Computed values

According to rev-vdW-DF2//r2SCAN+rVV10, the reaction AsH3(g) → AsH2* + H* (dissociative adsorption) at the two atoms of one dimer (bare Si and bare Si) on clean silicon (001) 2×1 surface with one germanium atom just beneath the site (2.36 nm² surface cell) (remark: not checked against measurements) has an adsorption energy before reaction (negative if bound) of -0.88 eV and a reaction energy (from the separated reactants to the product) of -2.29 eV.